Relaxed structures from a DFT study of these cases:
- an O vacancy with added F near the interface of amorphous ZrO2 on amorphous SiO2
- an O vacancy near the interface of amorphous ZrO2 on amorphous SiO2

They can include metastable forms and reference structures, such as a clean host or a free molecule. Learned potentials proposed many of the starting structures, and made any amorphous part.

A periodic cell (O149Si35Zr40, charge +1, net moment 1 μB), relaxed in r2SCAN:
224
Lattice="11 0 0 0 11 0 0 0 24.5741" pbc="T T T"
O 7.015 3.702 0.072
Zr 8.027 7.374 0.082
Si 7.985 2.392 0.181
Zr 3.258 10.776 0.253
O 0.726 8.697 0.487
O 1.184 3.3 0.557
O 7.034 1.272 0.946
Zr 4.308 7.585 0.917
O 9.293 2.827 1.076
Zr 10.602 4.681 1.166
O 6.223 8.009 1.219
O 1.566 0.294 1.302
Zr 10.76 10.342 1.278
O 9.021 8.742 1.386
O 8.695 5.888 1.491
Zr 7.246 10.097 1.486
O 3.957 0.874 1.9
O 9.039 0.156 2.034
O 3.324 9.24 1.977
Zr 2.234 2.161 2.086
O 0.617 5.951 2.329
O 4.185 3.359 2.504
O 3.435 6.687 2.526
Zr 5.672 1.953 2.721
O 0.22 1.644 3
O 7.376 3.041 3.012
O 0.197 9.152 2.987
O 5.821 10.781 2.968
Zr 9.254 1.941 3.128
O 9.803 4.185 3.245
Zr 7.846 5.032 3.181
Zr 1.682 7.716 3.279
O 7.506 9.095 3.303
O 1.694 3.632 3.446
Zr 9.336 8.28 3.415
Zr 3.715 10.472 3.569
Zr 3.905 5.021 3.704
O 5.914 5.468 3.702
O 2.578 1.068 3.991
O 8.157 0.621 4.4
Zr 0.353 5.072 4.384
O 8.326 6.648 4.369
O 10.916 7.178 4.492
O 2.712 8.81 4.624
O 5.359 1.685 4.677
O 2.181 6.032 4.691
Zr 6.711 10.074 4.888
Zr 1.119 2.058 5.017
O 9.967 2.383 5.239
O 9.181 9.12 5.338
O 4.705 10.175 5.303
O 3.858 3.854 5.411
O 7.583 4.4 5.535
O 0.257 0.204 5.593
O 6.168 8.162 5.571
O 4.446 6.3 5.69
Zr 6.515 6.181 5.78
O 1.229 3.905 5.895
Zr 9.206 0.405 6.111
O 10.149 5.355 6.095
Zr 9.811 7.375 6.307
Zr 4.168 8.37 6.282
Zr 4.431 2.127 6.389
Zr 9.043 3.672 6.648
O 2.374 1.542 6.724
Zr 2.764 5.172 6.675
O 7.308 10.656 6.782
O 8.047 6.785 7.155
O 0.465 8.195 7.174
Zr 0.948 10.25 7.17
O 8.403 1.853 7.265
O 2.792 9.57 7.526
O 4.848 0.514 7.664
O 5.923 2.812 7.674
O 3.3 6.935 7.736
O 9.934 10.42 7.811
O 3.416 3.674 8.026
O 1.211 5.614 8.042
O 5.11 8.741 8.079
O 0.094 3.043 8.204
O 5.849 5.732 8.179
Zr 6.789 0.925 8.306
O 8.862 4.274 8.603
Zr 1.889 2.255 8.674
O 1.065 0.396 8.816
Zr 1.636 7.535 8.807
Zr 7.827 6.075 9.087
Zr 4.021 10.323 9.133
Zr 5.173 3.964 9.287
Zr 10.884 4.682 9.344
O 9.848 6.584 9.329
Zr 4.857 7.29 9.479
O 3.429 1.353 9.7
O 8.413 1.118 9.758
O 0.425 8.984 9.808
O 6.072 10.488 9.754
Zr 10.186 10.794 9.818
O 6.9 7.625 9.906
O 3.171 8.441 9.861
O 5.924 2.294 10.301
O 6.917 4.628 10.29
O 3.955 5.54 10.285
O 1.473 3.634 10.49
O 1.124 6.314 10.537
Zr 8.047 2.926 10.695
O 9.087 9.31 10.813
O 9.876 3.812 11.046
Zr 10.422 7.667 11.05
O 10.908 1.043 11.143
Zr 7.066 9.366 11.137
O 5.11 8.336 11.447
O 3.893 10.607 11.46
Zr 4.261 1.657 11.594
Zr 2.488 5.224 11.697
O 8.86 6.648 11.919
Zr 0.275 2.698 12.084
O 7.313 10.891 12.341
Si 4.181 9.294 12.378
O 2.458 2.06 12.535
O 7.985 2.407 12.577
O 0.45 7.51 12.727
O 5.519 1.657 13.098
O 7.23 8.198 13.128
O 2.892 8.684 13.135
Si 7.079 1.216 13.227
O 0.992 4.427 13.256
O 3.489 5.918 13.265
Si 8.341 7.005 13.388
O 5.186 9.73 13.607
O 0.366 1.886 13.921
Si 1.919 1.49 14.004
O 2.124 10.917 14.073
O 7.676 5.791 14.212
Si 0.06 7.538 14.287
O 9.449 7.725 14.333
Si 6.175 8.674 14.326
Si 2.273 9.382 14.48
O 9.666 4.213 14.587
Si 4.348 6.049 14.631
O 5.386 7.314 14.636
Si 0.258 4.612 14.743
O 7.506 0.931 14.755
O 5.075 4.608 14.834
O 0.854 8.779 14.935
O 2.814 2.207 15.112
O 0.451 6.186 15.061
Si 8.356 4.83 15.34
O 7.089 9.392 15.446
O 3.292 9.239 15.717
O 7.237 3.812 15.943
Si 7.709 10.849 15.92
O 3.537 6.302 16.027
O 0.727 3.856 16.088
Si 5.623 3.879 16.185
O 4.997 2.405 16.45
O 9.258 10.877 16.412
Si 3.445 1.976 16.583
O 8.897 5.719 16.576
O 3.171 0.472 17.059
O 0.363 1.379 17.056
O 6.878 0.261 17.236
Si 3.385 9.894 17.189
Si 0.951 2.887 17.364
O 5.073 4.74 17.461
Si 4.302 6.179 17.463
Si 10.049 0.604 17.637
O 2.556 2.869 17.601
O 5.528 7.217 17.665
O 4.846 9.713 17.773
Si 8.961 5.743 18.185
O 2.404 9.103 18.194
Si 6.193 10.325 18.341
O 9.188 1.741 18.433
O 3.23 6.544 18.619
O 0.233 3.369 18.737
O 10.313 6.481 18.658
O 7.079 9.029 18.741
O 8.787 4.264 18.782
O 7.769 6.55 18.836
O 10.377 10.503 18.78
Si 6.527 7.514 18.901
Si 9.717 3.049 19.241
Si 2.634 7.917 19.282
O 5.936 0.203 19.657
O 1.241 7.589 19.952
Si 10.703 7.192 20.052
O 5.864 7.209 20.343
Si 9.866 10.155 20.283
O 9.871 8.545 20.404
O 3.612 8.456 20.475
O 8.385 10.714 20.62
Si 6.974 0.461 20.856
O 9.619 2.874 20.86
O 7.167 2.048 20.981
O 10.482 6.134 21.273
O 10.873 10.884 21.335
Si 4.671 7.595 21.353
Si 8.303 2.835 21.811
O 3.888 6.296 21.92
O 7.739 4.303 22.175
O 6.263 10.94 22.206
O 5.344 8.479 22.556
Si 0.389 0.339 22.788
O 0.963 1.874 22.786
Si 10.657 6.592 22.819
O 1.034 7.509 22.77
O 5.149 4.221 22.881
O 2.546 4.119 22.963
Si 3.826 5.145 23.073
O 1.682 10.29 23.131
O 8.505 2.056 23.24
Si 6.085 9.745 23.244
Si 6.645 4.618 23.338
O 9.412 7.483 23.283
Si 1.931 2.813 23.709
O 6.745 6.154 23.748
Si 1.563 8.686 23.706
O 10.753 5.382 23.904
O 10.385 0.052 23.995
O 7.481 9.379 23.988
O 3.142 8.642 24.085
O 3.061 1.815 24.325
O 3.871 5.911 24.496
O 5.239 10.279 24.545

A periodic cell (O149Si35Zr40, charge +2), relaxed in r2SCAN:
224
Lattice="11 0 0 0 11 0 0 0 24.5741" pbc="T T T"
Si 7.935 2.3 0.239
Zr 3.238 10.717 0.246
O 7.02 3.689 0.268
O 0.62 8.634 0.423
O 1.167 3.237 0.521
Zr 4.286 7.538 0.897
O 6.98 1.194 1
O 9.271 2.73 1.075
Zr 10.64 4.642 1.083
O 8.78 5.75 1.138
O 6.201 8.012 1.242
O 1.532 0.208 1.294
Zr 10.727 10.265 1.287
O 8.948 8.623 1.437
Zr 7.196 10.004 1.546
O 3.951 0.791 1.885
Zr 2.217 2.086 2.046
O 3.324 9.173 1.986
O 9.003 0.061 2.08
O 0.53 5.945 2.339
O 4.117 3.258 2.489
O 3.374 6.609 2.492
Zr 5.61 1.873 2.749
Zr 7.757 4.893 2.661
O 0.171 1.603 2.979
O 7.339 2.929 3.037
O 0.168 9.046 2.991
O 5.792 10.725 3.038
Zr 9.214 1.861 3.14
O 9.697 4.159 3.135
Zr 1.664 7.632 3.302
O 1.651 3.601 3.393
O 5.852 5.335 3.43
O 7.51 9.092 3.405
Zr 9.318 8.22 3.517
Zr 3.696 10.397 3.594
Zr 3.802 4.941 3.663
O 2.512 0.985 3.892
O 8.18 6.455 3.931
Zr 0.225 5.016 4.337
O 8.178 0.542 4.507
O 10.874 7.121 4.616
O 2.76 8.7 4.613
O 5.294 1.63 4.724
O 2.107 5.954 4.67
Zr 1.063 2.017 4.941
Zr 6.69 10.054 4.985
O 9.872 2.373 5.23
Zr 6.555 6.159 5.327
O 3.708 3.781 5.403
O 4.665 10.128 5.382
O 9.13 8.925 5.489
O 0.205 0.163 5.556
O 4.478 6.205 5.553
O 6.157 8.143 5.591
O 7.19 4.276 5.666
O 1.089 3.852 5.871
O 9.923 5.244 5.937
Zr 9.23 0.378 6.205
Zr 4.185 8.224 6.257
Zr 4.316 2.107 6.392
O 2.346 1.354 6.495
Zr 8.792 3.677 6.517
Zr 9.937 7.294 6.508
Zr 2.613 5.062 6.664
O 7.375 10.579 6.9
O 7.975 6.63 7.009
O 0.313 8.618 7.239
Zr 1.264 10.69 7.202
O 8.342 1.851 7.3
O 2.741 9.374 7.465
O 5.827 2.81 7.695
O 0.818 5.96 7.677
O 3.213 6.801 7.719
O 4.744 0.573 7.811
O 10.423 0.081 8.047
O 3.272 3.654 8.074
O 5.019 8.646 8.124
Zr 6.752 0.932 8.353
O 5.646 5.716 8.4
O 0.524 3.191 8.481
O 8.911 4.244 8.566
Zr 1.576 7.748 8.584
O 2.155 0.405 9.042
Zr 7.677 6.086 8.954
Zr 3.993 10.18 9.092
O 9.691 6.801 9.17
Zr 5.107 3.86 9.298
Zr 10.903 4.86 9.28
Zr 1.97 2.373 9.547
Zr 4.725 7.177 9.595
O 8.546 1.088 9.738
O 6.113 10.433 9.694
O 6.86 7.636 9.885
O 3.072 8.416 9.88
O 0.391 9.161 9.919
Zr 10.27 10.963 10.007
O 6.243 2.195 10.176
O 6.92 4.588 10.248
O 1.003 6.462 10.263
O 3.829 2.623 10.385
Zr 8.215 3.039 10.396
O 3.769 5.581 10.567
O 0.313 1.51 10.81
O 1.358 3.925 10.948
Zr 10.356 7.711 10.919
O 9.081 9.459 10.939
O 9.793 4.189 10.975
Zr 7.05 9.349 11.07
O 5.088 8.366 11.435
O 4.003 10.691 11.363
Zr 4.901 1.558 11.8
O 8.77 6.737 11.784
Zr 2.17 5.629 11.901
O 6.977 0.148 12.162
O 8.778 2.182 12.338
Zr 10.88 2.944 12.294
Si 4.176 9.371 12.319
O 0.565 7.085 12.613
O 3.236 1.991 12.803
O 2.856 8.758 13.001
Si 7.527 1.377 13.091
O 6.232 2.357 13.067
O 7.18 8.245 13.092
Si 8.303 7.044 13.276
O 0.911 4.39 13.475
O 3.313 6.074 13.469
O 0.633 1.741 13.63
O 5.143 9.79 13.599
Si 2.199 1.529 13.947
O 7.719 5.817 14.14
Si 0.096 7.462 14.149
O 9.513 7.775 14.069
O 2.35 10.955 14.149
Si 6.157 8.736 14.318
Si 2.283 9.402 14.404
O 7.942 0.878 14.561
O 0.804 8.818 14.615
O 9.645 4.175 14.668
O 5.367 7.393 14.699
Si 4.286 6.147 14.751
O 5.019 4.703 14.878
Si 0.214 4.649 14.957
O 0.37 6.247 15.164
O 2.624 2.311 15.276
Si 8.297 4.861 15.334
O 7.178 9.455 15.341
O 3.154 9.114 15.716
Si 7.905 10.86 15.816
O 7.182 3.829 15.897
Si 5.571 3.906 16.187
O 3.526 6.355 16.174
O 0.64 3.932 16.32
O 4.939 2.429 16.43
O 9.412 10.816 16.412
O 8.8 5.777 16.561
Si 3.393 1.984 16.655
O 3.17 0.442 17.037
O 7.04 0.347 17.087
O 0.395 1.391 17.14
Si 3.471 9.868 17.113
O 5.04 9.781 17.349
Si 0.956 2.883 17.531
O 5.093 4.742 17.51
Si 4.299 6.167 17.594
Si 10.095 0.578 17.686
O 2.562 2.849 17.751
O 5.48 7.248 17.796
Si 6.296 10.365 18.13
Si 8.929 5.745 18.176
O 2.69 9.1 18.283
O 9.185 1.702 18.453
O 10.292 6.487 18.602
O 7.15 9.058 18.591
O 8.8 4.239 18.716
O 3.238 6.478 18.776
O 10.395 10.469 18.82
O 0.225 3.303 18.914
O 7.746 6.527 18.883
Si 6.571 7.58 18.935
Si 9.665 3.017 19.287
Si 2.682 7.902 19.372
O 5.942 0.189 19.466
O 1.187 7.717 19.852
Si 10.689 7.2 19.997
Si 9.812 10.112 20.295
O 5.961 7.415 20.422
O 9.789 8.498 20.395
O 8.329 10.696 20.576
O 3.573 8.368 20.654
Si 6.881 0.383 20.766
O 9.45 2.849 20.893
O 7.012 1.968 21.017
O 10.548 6.094 21.186
Si 4.717 7.531 21.44
O 10.788 10.824 21.378
Si 8.143 2.763 21.848
O 4.048 6.125 21.884
O 6.126 10.729 22.036
O 7.627 4.231 22.287
Si 10.715 6.521 22.743
O 1.052 7.492 22.698
O 5.318 8.326 22.742
Si 0.338 0.298 22.807
O 0.921 1.826 22.762
O 2.531 4.042 22.917
O 5.109 4.077 23.101
Si 3.811 5.054 23.093
O 1.638 10.257 23.129
O 9.422 7.363 23.199
Si 6.056 9.69 23.242
O 8.337 1.969 23.271
Si 6.592 4.56 23.495
Si 1.907 2.75 23.673
Si 1.519 8.655 23.683
O 10.887 5.32 23.816
O 6.656 6.102 23.881
O 10.344 0.04 24.032
O 7.481 9.392 23.967
O 3.086 8.617 24.112
O 3.023 1.751 24.317
O 3.754 5.893 24.471
O 5.224 10.274 24.521
Zr 8.042 7.395 24.555

A periodic cell (O149Si35Zr40, charge +1, net moment 1 μB), relaxed in r2SCAN:
224
Lattice="11 0 0 0 11 0 0 0 24.5741" pbc="T T T"
Zr 8.042 7.391 0.014
Si 7.937 2.303 0.232
O 7.008 3.676 0.229
Zr 3.249 10.724 0.242
O 0.627 8.646 0.441
O 1.171 3.241 0.519
Zr 4.287 7.544 0.908
O 6.985 1.192 0.989
O 9.274 2.736 1.063
Zr 10.629 4.633 1.099
O 8.76 5.74 1.165
O 1.546 0.216 1.283
O 6.206 8.009 1.25
Zr 10.738 10.284 1.313
O 8.948 8.624 1.462
Zr 7.207 10.011 1.565
O 3.953 0.807 1.874
Zr 2.217 2.091 2.05
O 3.342 9.189 1.969
O 9.004 0.072 2.074
O 0.533 5.938 2.337
O 4.119 3.272 2.5
O 3.372 6.619 2.49
Zr 5.613 1.883 2.747
Zr 7.762 4.913 2.724
O 0.175 1.577 2.957
O 7.34 2.937 3.009
O 0.176 9.061 3.005
O 5.785 10.734 3.028
Zr 9.224 1.871 3.147
O 9.705 4.16 3.139
Zr 1.656 7.626 3.309
O 1.63 3.588 3.394
O 5.855 5.375 3.431
O 7.526 9.139 3.436
Zr 9.322 8.251 3.559
Zr 3.696 10.403 3.589
Zr 3.827 4.958 3.681
O 2.521 0.992 3.887
O 8.191 6.494 3.958
Zr 0.238 5.011 4.348
O 8.201 0.567 4.503
O 10.892 7.123 4.622
O 2.77 8.702 4.595
O 5.333 1.629 4.722
O 2.121 5.955 4.664
Zr 1.073 2.019 4.949
Zr 6.67 10.12 5.008
O 9.906 2.397 5.202
O 3.726 3.79 5.402
Zr 6.567 6.193 5.364
O 4.639 10.162 5.391
O 9.169 8.933 5.524
O 0.227 0.167 5.555
O 7.231 4.29 5.566
O 4.491 6.218 5.562
O 6.151 8.182 5.567
O 1.111 3.858 5.875
O 9.936 5.246 5.935
Zr 9.245 0.36 6.218
Zr 4.186 8.24 6.259
Zr 4.341 2.104 6.401
O 2.357 1.37 6.497
Zr 8.795 3.677 6.498
Zr 9.967 7.281 6.536
Zr 2.627 5.066 6.677
O 7.375 10.628 6.877
O 7.974 6.64 6.998
O 0.341 8.622 7.238
Zr 1.283 10.698 7.207
O 8.441 1.855 7.298
O 2.762 9.384 7.459
O 5.821 2.866 7.682
O 0.822 5.978 7.656
O 3.224 6.81 7.719
O 4.744 0.627 7.837
O 10.448 0.063 8.053
O 3.265 3.668 8.08
O 5.04 8.653 8.109
Zr 6.814 1.027 8.425
O 5.651 5.732 8.38
O 0.521 3.18 8.467
O 8.914 4.287 8.515
Zr 1.59 7.756 8.594
O 2.167 0.401 9.046
Zr 7.673 6.08 8.952
O 9.693 6.812 9.146
Zr 4.031 10.207 9.079
Zr 5.103 3.87 9.313
Zr 10.89 4.842 9.266
Zr 1.971 2.37 9.542
Zr 4.74 7.193 9.588
O 6.113 10.432 9.689
O 8.539 0.935 9.797
O 6.871 7.635 9.888
O 3.094 8.427 9.874
O 0.405 9.127 9.926
Zr 10.282 10.936 10.02
O 6.899 4.596 10.236
O 1.009 6.446 10.25
O 6.168 2.178 10.252
Zr 8.162 2.999 10.316
O 3.8 2.656 10.407
O 3.779 5.589 10.559
O 0.326 1.498 10.809
O 1.354 3.922 10.934
O 9.796 4.159 10.921
Zr 10.352 7.684 10.913
Zr 7.067 9.377 11.048
O 9.108 9.415 10.977
O 5.104 8.378 11.433
O 4.002 10.703 11.368
Zr 4.868 1.571 11.833
O 8.777 6.69 11.789
Zr 2.164 5.607 11.874
O 6.966 0.125 12.186
O 8.771 2.146 12.333
Zr 10.836 2.925 12.257
Si 4.182 9.375 12.308
O 0.571 7.067 12.606
O 3.171 2.011 12.802
O 2.857 8.763 12.988
Si 7.524 1.364 13.094
O 6.215 2.329 13.113
O 7.184 8.236 13.083
Si 8.302 7.032 13.268
O 0.873 4.373 13.458
O 3.294 6.062 13.465
O 0.575 1.74 13.644
O 5.132 9.783 13.606
Si 2.141 1.529 13.941
Si 0.099 7.44 14.138
O 9.517 7.759 14.061
O 2.308 10.953 14.143
O 7.704 5.826 14.156
Si 6.154 8.722 14.299
Si 2.279 9.398 14.389
O 7.94 0.862 14.57
O 0.812 8.791 14.616
O 9.617 4.172 14.69
Si 4.273 6.141 14.735
O 5.358 7.38 14.679
Si 0.194 4.631 14.94
O 5.002 4.695 14.873
O 0.361 6.227 15.16
O 2.589 2.294 15.278
Si 8.279 4.869 15.347
O 7.162 9.433 15.345
O 3.16 9.12 15.7
Si 7.885 10.841 15.815
O 7.165 3.835 15.912
Si 5.552 3.897 16.178
O 3.527 6.36 16.168
O 0.627 3.919 16.31
O 4.921 2.418 16.412
O 9.385 10.786 16.433
Si 3.377 1.974 16.642
O 8.776 5.787 16.578
O 3.171 0.432 17.036
O 7.005 0.325 17.08
O 0.378 1.376 17.13
Si 3.452 9.857 17.11
O 5.009 9.742 17.404
Si 0.944 2.869 17.513
O 5.062 4.719 17.507
Si 4.305 6.161 17.581
Si 10.083 0.564 17.685
O 2.549 2.834 17.746
O 5.518 7.208 17.773
Si 6.283 10.347 18.139
Si 8.929 5.739 18.188
O 2.637 9.092 18.262
O 9.172 1.689 18.451
O 10.3 6.468 18.616
O 7.15 9.046 18.593
O 8.794 4.228 18.714
O 3.255 6.492 18.768
O 10.405 10.469 18.829
O 0.217 3.288 18.901
O 7.766 6.525 18.925
Si 6.576 7.565 18.935
Si 9.66 3.005 19.28
Si 2.676 7.906 19.363
O 5.945 0.177 19.475
O 1.196 7.685 19.87
Si 10.691 7.187 20.011
Si 9.822 10.109 20.302
O 5.941 7.404 20.409
O 9.801 8.495 20.397
O 3.575 8.396 20.631
O 8.335 10.687 20.575
Si 6.891 0.38 20.769
O 9.46 2.84 20.887
O 7.024 1.966 21.005
O 10.537 6.092 21.207
Si 4.703 7.548 21.432
O 10.789 10.824 21.387
Si 8.152 2.76 21.844
O 4.012 6.154 21.88
O 6.143 10.739 22.047
O 7.633 4.231 22.264
O 1.041 7.495 22.715
O 5.32 8.34 22.724
Si 0.34 0.299 22.819
O 0.92 1.829 22.763
Si 10.702 6.527 22.764
O 2.528 4.053 22.914
O 5.11 4.102 23.056
Si 3.806 5.07 23.086
O 1.64 10.258 23.13
O 9.415 7.375 23.218
Si 6.068 9.69 23.247
O 8.348 1.966 23.263
Si 6.595 4.566 23.472
Si 1.909 2.756 23.673
Si 1.518 8.659 23.697
O 10.87 5.32 23.83
O 6.67 6.107 23.859
O 10.349 0.041 24.043
O 7.487 9.384 23.974
O 3.089 8.615 24.107
O 3.033 1.757 24.298
O 3.766 5.896 24.469
O 5.229 10.274 24.518

A periodic cell (O149Si35Zr40, charge +1, net moment 1 μB), relaxed in r2SCAN:
224
Lattice="11 0 0 0 11 0 0 0 24.5741" pbc="T T T"
Zr 8 7.35 0.044
O 6.972 3.638 0.136
Si 7.933 2.304 0.19
Zr 3.216 10.723 0.241
O 0.649 8.624 0.45
O 1.149 3.246 0.53
O 6.982 1.183 0.947
Zr 4.265 7.534 0.911
O 9.264 2.737 1.04
Zr 10.574 4.63 1.107
O 8.686 5.726 1.246
O 6.186 7.99 1.242
O 1.506 0.232 1.278
Zr 10.717 10.265 1.267
O 8.947 8.627 1.448
Zr 7.202 10.021 1.536
O 3.9 0.808 1.877
O 9.01 0.085 2.036
O 3.287 9.182 1.954
Zr 2.183 2.106 2.074
O 0.511 5.94 2.325
O 4.122 3.272 2.488
O 3.347 6.607 2.482
Zr 5.605 1.877 2.698
Zr 7.747 4.931 2.885
O 0.188 1.601 2.997
O 7.322 2.938 2.953
O 0.17 9.096 2.988
O 5.734 10.716 2.974
Zr 9.225 1.884 3.119
O 9.713 4.144 3.16
Zr 1.632 7.641 3.271
O 1.663 3.623 3.4
O 7.514 9.174 3.406
O 5.819 5.412 3.466
Zr 9.306 8.283 3.528
Zr 3.647 10.405 3.576
Zr 3.8 4.945 3.677
O 2.545 1.034 3.953
O 8.178 6.578 4.029
Zr 0.254 5.026 4.34
O 8.157 0.591 4.436
O 10.884 7.154 4.583
O 2.762 8.693 4.566
O 5.37 1.604 4.681
O 2.116 5.969 4.672
Zr 6.61 10.169 4.94
Zr 1.073 2.005 5.022
O 9.903 2.385 5.201
O 3.732 3.761 5.406
O 7.365 4.351 5.37
Zr 6.522 6.234 5.424
O 4.58 10.215 5.385
O 6.079 8.214 5.469
O 9.176 9.004 5.491
O 4.457 6.215 5.604
O 0.238 0.205 5.669
O 1.109 3.868 5.879
O 9.963 5.292 5.925
Zr 9.228 0.351 6.145
Zr 4.128 8.273 6.239
Zr 4.314 2.021 6.334
Zr 8.829 3.7 6.458
Zr 9.936 7.338 6.48
O 2.318 1.397 6.63
Zr 2.637 5.076 6.666
O 7.305 10.638 6.816
O 7.942 6.69 6.99
O 8.373 1.873 7.233
O 0.358 8.56 7.217
Zr 1.143 10.694 7.44
O 2.729 9.395 7.489
O 5.821 2.865 7.576
O 0.88 5.912 7.705
O 3.251 6.813 7.725
O 4.832 0.594 7.787
O 10.066 10.8 7.985
O 3.269 3.692 8.102
O 5.068 8.635 8.064
Zr 6.827 1.015 8.305
O 5.69 5.703 8.331
O 0.468 3.156 8.439
O 8.953 4.389 8.413
Zr 1.613 7.728 8.586
Zr 7.72 6.047 8.935
O 2.419 0.411 9.094
Zr 4.069 10.18 9.057
Zr 5.101 3.868 9.23
Zr 10.862 4.821 9.239
O 9.704 6.841 9.156
Zr 2.004 2.355 9.422
Zr 4.763 7.177 9.548
O 6.21 10.464 9.682
O 8.55 1.287 9.798
O 0.457 9.186 9.847
Zr 10.253 0.035 9.935
O 6.889 7.618 9.867
O 3.138 8.405 9.876
O 6.183 2.198 10.027
O 6.907 4.591 10.243
O 1.004 6.463 10.252
O 3.826 2.618 10.434
O 3.798 5.587 10.52
O 0.461 1.497 10.72
Zr 8.01 2.969 10.823
O 1.387 3.946 10.879
O 9.737 4.032 10.941
Zr 10.406 7.759 10.876
O 9.123 9.467 10.918
Zr 7.104 9.305 11.015
O 5.142 8.356 11.42
O 4.079 10.69 11.369
Zr 5.008 1.525 11.683
Zr 2.189 5.634 11.837
O 8.856 6.722 11.783
O 7.015 0.084 12.218
Zr 0.014 2.872 12.184
Si 4.235 9.356 12.308
O 9.108 1.869 12.487
O 6.71 2.504 12.597
O 0.622 7.121 12.594
O 3.662 1.969 13.016
O 2.912 8.742 12.992
Si 7.703 1.268 13.092
O 7.245 8.23 13.084
Si 8.38 7.042 13.267
O 0.894 4.388 13.435
O 3.344 6.022 13.438
O 0.94 1.728 13.459
O 5.181 9.746 13.607
Si 2.434 1.512 13.963
O 7.779 5.82 14.136
Si 0.161 7.474 14.13
O 9.574 7.784 14.075
O 2.525 10.937 14.192
Si 6.195 8.682 14.294
Si 2.371 9.383 14.407
O 0.877 8.829 14.615
O 7.721 0.916 14.652
Si 4.319 6.096 14.711
O 5.414 7.328 14.65
O 9.667 4.185 14.764
Si 0.25 4.649 14.932
O 5.042 4.646 14.872
O 0.423 6.249 15.142
O 2.667 2.298 15.334
Si 8.323 4.899 15.372
O 7.17 9.408 15.365
O 3.22 9.07 15.735
O 7.209 3.858 15.928
Si 7.819 10.836 15.861
O 3.581 6.338 16.144
Si 5.595 3.884 16.201
O 0.729 3.932 16.289
O 9.351 10.853 16.388
O 4.998 2.391 16.451
O 8.765 5.862 16.59
Si 3.45 1.957 16.697
O 6.954 0.26 17.148
O 3.247 0.407 17.052
O 0.393 1.384 17.095
Si 3.45 9.822 17.149
Si 0.992 2.865 17.493
O 5.062 4.687 17.519
Si 4.353 6.155 17.563
O 4.975 9.636 17.554
Si 10.086 0.585 17.652
O 5.623 7.135 17.74
O 2.589 2.796 17.788
Si 8.966 5.759 18.194
Si 6.262 10.283 18.227
O 2.54 9.098 18.258
O 9.188 1.703 18.43
O 10.349 6.471 18.61
O 8.836 4.23 18.658
O 3.305 6.532 18.733
O 7.164 9.005 18.663
O 10.389 10.467 18.777
O 0.25 3.288 18.872
O 7.834 6.516 19.008
Si 6.606 7.509 18.964
Si 9.693 3.016 19.253
Si 2.679 7.912 19.355
O 5.934 0.138 19.544
O 1.238 7.61 19.924
Si 10.711 7.175 20.023
Si 9.844 10.118 20.271
O 5.907 7.311 20.401
O 9.848 8.507 20.379
O 3.602 8.437 20.59
O 8.358 10.683 20.576
Si 6.92 0.384 20.798
O 9.494 2.863 20.858
O 7.065 1.974 20.97
O 10.489 6.092 21.216
O 10.83 10.847 21.331
Si 4.683 7.554 21.42
Si 8.185 2.775 21.813
O 3.931 6.2 21.889
O 6.192 10.791 22.106
O 7.639 4.24 22.21
O 1.003 7.479 22.721
O 5.325 8.368 22.68
Si 0.341 0.292 22.79
O 0.906 1.827 22.771
Si 10.65 6.529 22.774
O 2.501 4.061 22.927
O 5.091 4.126 22.961
Si 3.782 5.079 23.072
O 1.633 10.243 23.122
O 8.391 1.976 23.228
O 9.375 7.386 23.238
Si 6.06 9.697 23.258
Si 6.58 4.557 23.405
Si 1.89 2.758 23.684
Si 1.516 8.638 23.688
O 10.798 5.316 23.839
O 6.663 6.095 23.808
O 7.467 9.366 23.995
O 10.328 10.997 23.987
O 3.09 8.595 24.081
O 3.018 1.755 24.292
O 3.783 5.877 24.472
O 5.201 10.265 24.523
